First-principles data

At the rev-vdW-DF2 level, Re₂Al intermetallic (I4/mmm, #139) shows a ΔHf of -0.2 eV atom⁻¹.